crystal; space group; system; experimental value; functional; remark; magnetic moment [μB/atom]
FeCo3Pt; P21/m; +1.5% biaxial strain in the (001) plane, other dimensions held; -; DFT-r2SCAN; -; 1.76
NiGeO3; R-3; R-3 order with 25% unlike pairs; -; DFT-PBEsol; -; 0.40
Co6AlGa; P4/mmm; +0.75% biaxial strain in the (110) plane; -; rMS-RPBEl; -; 1.09
BaMn2NP; Cmcm; at 10 GPa; -; vdW-DF-cx; not the ground state; 0.31
CoPd; R-3m; at 6 GPa; CoPd (phase not stated) at ambient pressure: saturation moment per atom 1.16 μB; DFT (LDA); -; 1.06
Mn2HfTeO8; Cmmm; -; -; MS-PBEl; -; 0.50
Fe5Al3; Cmmm; +1.5% uniaxial strain along [001], other dimensions held; -; WC; -; 0.41
GdAgO2; P63/mmc; -; -; r2SCAN+SOC; -; 1.74
Fe3Pt2PdNi6; Pmm2; at 5 GPa; -; DFT-HSE06; -; 1.37
C12H11Cl3CoN6; P-1; at 0.5 GPa; -; r2SCAN+SOC; -; 0.09
Gd2BiO2; I4/mmm; -; -; PBEsol+U+SOC; -; 2.79
TlRhCrO6; P312; -; -; BLYP; doubtful; 0.01
CaPuO4; R-3m; -; -; DFT-r2SCAN; -; 0.33
MnCo2Pd; P3m1; -; -; DFT-r2SCAN; -; 1.99
C14H12CoN2O10; P-1; at 8 GPa; -; DFT-HSE06; -; 0.03
Mo3Fe; Pm-3n; -; -; BEEF-vdW; -; 0.56
LaRh2O6; P-31m; -2.4% biaxial strain in the (10-10) plane; -; DFT-r2SCAN; -; 0.33
Sr2NiO3F; P4/nmm; -; -; optB86b-vdW; -; 0.13
NiLu2S4; Fd-3m; -; -; DFT-r2SCAN; not the ground state; 0.29
Cr3Au; Pm-3n; on the lattice of V3Au; -; r2SCAN+rVV10; -; 0.77
HfSnVS6; P312; -; -; rev-vdW-DF2; -; 0.10
Mo5Co; Cmmm; -; -; DFT-PBEsol; -; 0.30
alpha-MnMoO4-type CrVO4; C2/m; at 4.5 GPa; -; r2SCAN+rVV10; -; 0.50
MnTeS2; R-3m; -2% biaxial strain in the (0001) plane; -; DFT (LDA); -; 0.47